{"compound": "SiSn", "space_group": "P-3m1", "method": "TASK", "remark": "doubtful", "theoretical band-gap energy [eV]": 0.89}
{"compound": "La₃RuSn", "space_group": "Pm-3m", "system": "under 1 GPa pressure", "method": "HSE12s", "near-Fermi-level density of states (DOS, window half-width ≈ 0.2 eV) [states/eV per atom]": 0.407}
{"compound": "CaAs₄", "space_group": "P2₁/c", "method": "DFT-PBEsol", "mean atomic volume [Å³/atom]": 26.7}
{"compound": "C₆H₄F₄Br₂P₂", "space_group": "P-1", "system": "under 1.5 GPa pressure", "method": "HSE06+D3", "lattice constant a [angstrom]": 5.782, "unit cell dimension b [angstrom]": 6.301, "lattice parameter c [angstrom]": 8.275, "crystallographic density Dx [g/cm^3]": 2.424, "mean nearest-neighbour distance [angstrom]": 1.334, "shortest bond length from C to its first coordination sphere [angstrom]": 1.084}
{"compound": "Pb₂Cd₂BeSe₅", "space_group": "Cm", "method": "DFT-PBEsol", "harmonic mean of the directional hole effective masses [m0]": 0.341}
{"compound": "NbSn3S5Se3", "space_group": "Cm", "system": "at 0.5 GPa", "method": "PET-MAD-S 1.6 (machine-learned potential)", "mean atomic volume [Å³/atom]": 24.6}
{"compound": "bismuth(III) sulfide", "space_group": "P31c", "method": "HSEsol", "theoretical band-gap energy [eV]": 1.60, "experiment": "Bi2S3 (orthorhombic, Pnma): band gap 1.25 eV"}
{"compound": "La₆PAs₅", "space_group": "C2/m", "system": "sheared by +4.5% between the [001] and [010] axes", "method": "DFT-HSE06", "theoretical band-gap energy [eV]": 0.00}
{"compound": "SrCaLa₄O₈", "space_group": "Amm2", "method": "DFT-r2SCAN", "electron band mass [m0]": 0.91}
{"compound": "Re3VS4Te4", "space_group": "R3m", "method": "MACE-MPA-0 (machine-learned potential)", "formation energy [eV/atom]": -0.48}
{"compound": "strontium digallide", "space_group": "P6/mmm", "system": "+4.5% strain applied along the [1-100] axis", "method": "PBEsol+D3(BJ)", "remark": "doubtful", "strain-induced change in total energy [meV per atom]": 16.36}
{"compound": "MgGa", "space_group": "C2/m", "method": "BEEF-vdW", "theoretical band-gap energy [eV]": 0.00}
{"compound": "lead iron tantalate", "space_group": "P4/mmm", "system": "-2.4% biaxial strain parallel to (110)", "method": "DFT-HSE06", "remark": "not the ground state", "magnetization M [Bohr magnetons per atom]": 0.50}
{"compound": "Nb3Mn2Pd", "space_group": "P4/mmm", "method": "MACE-MPA-0 (machine-learned potential)", "softest optical mode frequency at q = 0 (negative if unstable) [cm⁻¹]": 49.44}
{"compound": "carbon diselenide", "space_group": "P4₂/mnm", "system": "under 3 GPa pressure", "method": "rev-vdW-DF2", "theoretical band-gap energy [eV]": 1.26}
{"compound": "Ge₆Se₅Te", "space_group": "C2/m", "system": "under 4 GPa pressure", "method": "DFT-r2SCAN", "lattice constant a [angstrom]": 13.04, "unit cell dimension b [angstrom]": 3.942, "lattice parameter c [angstrom]": 11.15, "crystallographic density Dx [g/cm^3]": 6.140, "mean nearest-neighbour distance [angstrom]": 2.731, "shortest bond length from Ge to its first coordination sphere [angstrom]": 2.708}